Simulation summary

Compound; Functional; Remark; Result
amorphous Ge64Hf21Ti9Bi6 oxide; r2SCAN with HSE06's shift; a learned potential made the glass; "computed Tauc gap 4.47 eV; optical constant n at 633 nm 1.868"
amorphous Y66Zr34 oxynitride with 25% N; r2SCAN with HSE06's shift; a learned potential made the glass; "computed Tauc gap 3.65 eV; optical constant n at 633 nm 2.222"
amorphous (MgO)₀.₅₈₁(Al₂O₃)₀.₁₆₃(SiO₂)₀.₂₅₆; HSE06; a learned potential made the glass; computed bandgap with tail states 5.07 eV
amorphous SiO₂–TiO₂ (95 mol% SiO₂, 5 mol% TiO₂); r2SCAN; a learned potential made the glass; dielectric constant κ (static) 3.98
amorphous Hf45Ti30Al25 oxide; r2SCAN+rVV10; a learned potential made the glass; "mass density 6.543 g/cm^3; elastic modulus 136 GPa; avg. CN of cations 5.77; average distance between bonded atoms 1.999 Å; energy of formation -3.48 eV atom⁻¹"
amorphous (In₂O₃)₀.₃₇₉(HfO₂)₀.₃₁₇(SnO₂)₀.₃₀₃; r2SCAN; a learned potential made the glass; dielectric constant κ (static) 15.7
amorphous Si₀.₄₅Al₀.₂₉Sc₀.₂Y₀.₀₆O₁.₅₇N₀.₁; r2SCAN; a learned potential made the glass; ΔE_f -3.04 eV atom⁻¹
amorphous (ZnO)₀.₆₇₉(Ga₂O₃)₀.₁₉(SnO₂)₀.₁₃₁; r2SCAN+rVV10; a learned potential made the glass; "mass density 5.490 g/cm^3; elastic modulus 96.8 GPa; avg. CN of cations 4.40; average distance between bonded atoms 1.958 Å; energy of formation -1.73 eV atom⁻¹"
amorphous Ge₄₄Sb₂₁Se₁₂S₂₃ (at.%); r2SCAN with HSE06's shift; "a learned potential made the glass; this method failed a lab check: Tauc gap, between like materials"; computed Tauc gap 0.555 eV
amorphous (In₂O₃)₀.₂₆₇(ZnO)₀.₅₃₃(Ga₂O₃)₀.₀₆₇(SnO₂)₀.₁₃₃; r2SCAN+rVV10; a learned potential made the glass; "mass density 6.313 g/cm^3; elastic modulus 111 GPa; avg. CN of cations 5.04; average distance between bonded atoms 2.068 Å; energy of formation -1.73 eV atom⁻¹"
amorphous (In₂O₃)₀.₃₇₉(ZnO)₀.₃₅₉(WO₃)₀.₂₆₂; r2SCAN; a learned potential made the glass; dielectric constant κ (static) 16.1
amorphous Ge₅₀Si₁₃Te₃₇ (at.%); r2SCAN+rVV10; a learned potential made the glass; "mass density 5.122 g/cm^3; elastic modulus 42.0 GPa; ⟨CN⟩ 3.27; average distance between bonded atoms 2.568 Å; energy of formation 0.0993 eV atom⁻¹"